When SnGeSTe in Pm (-3% uniaxial strain parallel to [010]) is calculated with TM (remark: doubtful: the gap is so narrow that the bands may be inverted), the electron effective mass is 0.30 electron masses.
When C10H8I2N2Pt in C2/c (at 0.5 GPa) is calculated with HSE06+D3 (remark: doubtful), the electron effective mass is 2.46 electron masses.
When C4H4Br2HgN2 in C2/c is calculated with LDA, the electron effective mass is 1.83 electron masses.
When ZrScNO2 in I212121 is calculated with TM, the electron effective mass is 0.57 electron masses.
We ran LDA on Pb3STe2 in P3m1 (remark: doubtful) and found that its electron effective mass is 0.23 electron masses.
When α-CF4 in C2/c (at 1 GPa) is calculated with r2SCAN+D3(BJ), the electron effective mass is 0.65 electron masses.
When ScPb2TaO6 in P4/mmm (at 4 GPa) is calculated with vdW-DF-cx (remark: doubtful), the electron effective mass is 0.43 electron masses.
When wurtzite zinc telluride in P63mc (-2.4% (10-10) biaxial strain, out-of-plane dimension fixed) is calculated with HSE06, the electron effective mass is 0.20 electron masses. When unstrained ZnTe (cubic (Td), F-43m) is measured, the electron mass is 0.12 m_e (single crystal).
We ran HLE17 on ZnHgMgS3 in Imm2 and found that its electron effective mass is 0.25 electron masses.
When Zn2Sb2O7 in C2/m is calculated with PBEsol, the electron effective mass is 0.26 electron masses.
We ran EV93 on BaAlCuS3 in Cmcm and found that its electron effective mass is 0.39 electron masses.
We ran AM05 on SnBaLi2STeSe2 in Cm and found that its electron effective mass is 0.44 electron masses.
We ran HSE06+D3 on C6H14Te5 in C2 (at 3 gigapascals) (remark: doubtful) and found that its electron effective mass is 1.02 electron masses.
When VNbIn2O8 in P2 is calculated with LAK, the electron effective mass is 2.45 electron masses.
We ran r2SCAN+D3(BJ) on W2TiO8 in P-3m1 and found that its electron effective mass is 0.88 electron masses.
We ran rVV10 on C7H5P in Pc (+1% [010] uniaxial strain, lateral dimensions fixed) and found that its electron effective mass is 2.10 electron masses.
We ran PBEsol on GeSc2S4 in I-4m2 (remark: doubtful: the gap is so narrow that the bands may be inverted) and found that its electron effective mass is 0.43 electron masses.
We ran PBEsol on KRb2NF6 in Fm-3m and found that its electron effective mass is 1.84 electron masses.
We ran r2SCAN+D3(BJ) on sulfur in C2/c ((100) plane strained biaxially by -0.75%) and found that its electron effective mass is 0.77 electron masses.
When SnInO3 in P-31m is calculated with r2SCAN+D3(BJ), the electron effective mass is 0.23 electron masses.
When TeBr3 in Cm is calculated with r2SCAN+D3(BJ) (remark: doubtful), the electron effective mass is 1.85 electron masses.
When HI3 in P21/m is calculated with r2SCAN+D3(BJ) (remark: doubtful), the electron effective mass is 0.78 electron masses.
We ran PBEsol on Zr2N2O in I4/mmm ((100) plane strained biaxially by +1%) (remark: doubtful) and found that its electron effective mass is 0.33 electron masses.
When carbon ditelluride in P42/mnm (at 0.5 gigapascals) is calculated with rVV10 (remark: doubtful: it relaxed to a cell whose proportions differ from the given one's by over 8%), the electron effective mass is 0.49 electron masses.